bare RuAl(110), Cl atom (bonded to W, and to Al and Ru of the surface) of intact adsorbed WOCl4, coverage 1.00 per nm²
functional: r²SCAN+rVV10
remark: at best metastable, as a reacted form is lower
Cl–W bond length: 2.68 angstrom
d(Cl–Al_surf): 2.50 angstrom
d(Cl–Ru_surf): 2.54 angstrom
vertical distance above the highest heavy atom of the adsorbate-free surface: 2.2 angstrom